Computed values

With MS1, we obtain for FrAuS [Cmcm] an average volume per atom of 40 Å³ per atom. With GGA-PBEsol, we obtain for Gd6TeO12 [No. 148] an average volume per atom of 14 Å³ per atom.